{"formula": "tetragonal titanium trialuminide", "sg": "#139", "case": "bound S–vacancy pair, with the vacancy on the Ti site,, S next to 3 Ti and 9 Al, one Al atom moved from its own site to a site of Ti", "xc": "r2SCAN", "energy quantum of the softest of the three localised sulfur vibrations with the host held fixed [meV]": 24, "ħω_2 of S in the frozen host (ω1 ≤ ω2 ≤ ω3) [meV]": 30, "energy of the highest of the three local vibrational modes of S in a frozen host lattice [meV]": 31}